Computed values

Within DFT (r2SCAN), the (001) surface of Y2PdSi2 (space group C2/m) (ending in Y over Pd and, on the other side, ending in Si over Y) is found to have an average surface energy of the two slab faces of 1.27 J m-2 and an isotropic part of the mean tensile surface stress of 1.4 N/m.
A magnesium-on-lithium substitution in LiGeBO$_4$ (space group I$\bar{4}$, no. 82) (defect formation energy minimized over growth conditions) was studied in r2SCAN with HSE06 band edges, where its E$_{form}$ (E$_F$ at midgap) equals 0.21 eV.
Within r2SCAN+rVV10 with HSE06 band edges, a lithium-on-cadmium substitution in CdIn$_4$As$_4$Se (space group R3m, no. 160) is found to have a charge-state transition level (-1/0) referenced to the VBM of 0.04 eV and a charge-state transition level (-1/0) under the CBM of 0.39 eV.
Within hybrid DFT (HSE06), a phosphorus-on-sulfur substitution in Y$_3$ONS$_2$ (space group C2/m, no. 12) (on the 4i (0.36, 0, 0.53) site) is found to have a charge-state transition level (+2/+3) referenced to the VBM of 0.61 eV, a charge-state transition level (+2/+3) under the CBM of 2.63 eV, a charge-state transition level (-1/0) referenced to the VBM of 1.16 eV and a charge-state transition level (-1/0) under the CBM of 2.07 eV.
Within r2SCAN with HSE06 band edges, Mg on La's site in La3CuGeS7 (space group P63) (remark: further charges may be stable) is found to have an E$_{ZPL}$ (electron capture, initial charge 0) of 2.08 eV, a structural relaxation energy after a defect of charge 0 captures an electron of 0.49 eV, an average phonon energy for electron capture in charge state 0 of 18 meV, a S (Huang–Rhys, lower bound) for e⁻ capture at q = 0 of 28.2, a classical NMP barrier (e⁻ capture, initial charge state 0) of 1.27 eV and a vertical emission energy for radiative electron capture by the 0 state of 1.58 eV.
Np (space group Pnma) was studied in DFT (r2SCAN), where its formation energy equals 0.0 eV per atom.
A self-trapped hole in Cu2CdGeTeS3 (space group Cm) was studied in DFT (r2SCAN) (remark: no self-trapped carrier was found), where its E$_{trap}$ equals 0.00 eV.
Within DFT (r2SCAN), Tb$_2$Rh$_3$Sn$_5$(0 1 0) surface (space group Cmc2$_1$, no. 36) (outermost layer Sn, subsurface Rh and Sn) is found to have a WF of 4.5 eV.
A neutral germanium vacancy in Zn$_2$SnGeAs$_4$ (space group I$\bar{4}$, no. 82) (at the Ge-rich extreme) was studied in DFT (r2SCAN) (remark: ends as As on Ge's site beside a vacancy of As), where its ΔM$_{net}$ equals 0.0 Bohr magnetons.
Within DFT (r2SCAN), a dilute Nb solute in TaSiAs (space group P4/nmm) (remark: it replaces Ta; with a chemical potential of -1.39 eV for the replaced atom) is found to have an enthalpy of dissolution of the solute from its elemental form of -1.69 eV.
Within DFT (r2SCAN), Mg$_2$Pt(1 1 0) surface (space group I4/mcm, no. 140) (outermost layer Mg, subsurface 2 Pt and, on the other side, outermost layer 2 Mg, subsurface Mg) is found to have an average surface energy of the two slab faces of 1.12 J m-2 and an isotropic part of the mean tensile surface stress of 0.5 N/m.
The Sn–Ti antisite pair in Ti$_3$Sn$_2$O$_{10}$ (space group Cmm2, no. 35) (charge: 0) was studied in DFT (r2SCAN), where its formation energy of a pair of neighbouring anti-site defects equals -0.20 eV.
Within r2SCAN with HSE06 band edges, KY$_3$F$_{10}$ (space group Fm$\bar{3}$m, no. 225) (remark: only lower bounds) is found to have a p-type pinning energy E$_{pin}$(p) − E$_{VBM}$ of 0.49 eV and a depth of the n-type pinning level below E$_C$ of 1.20 eV.
A chlorine-on-sulfur substitution in CsPrS$_2$ (space group R$\bar{3}$m, no. 166) (defect formation energy minimized over growth conditions) was studied in r2SCAN+rVV10 with HSE06 band edges (remark: further charges may be stable), where its E$_{form}$ (E$_F$ at midgap) equals -0.36 eV.
SrMoSiO$_5$(1 1 0) surface (space group C2/c, no. 15) (outermost layer SiO, subsurface O and, on the other side, outermost layer Sr, subsurface O) was studied in r2SCAN+U, where its average surface energy of the two slab faces equals 1.22 J m-2, its offset of occupied surface levels above the VB edge equals 0.22 eV, its lowest empty surface level below the bottom of the conduction band equals 0.16 eV and its isotropic part of the mean tensile surface stress equals -0.8 N/m.
A statistically disordered mixed crystal of Fe$_{1.25}$V$_{3.75}$SiB$_2$ (space group I4/mcm, no. 140) was studied in DFT (r2SCAN), where its ΔE$_{mix}$ equals 37.4 meV/atom, its interaction parameter Ω equals 0.319 eV per shared site, its net spin magnetization equals 0.34 μB per atom, its density ρ equals 5.98 g/cm^3 and its relative volume of mixing ΔV$_{mix}$/V$_{Vegard}$ equals 0.2 %.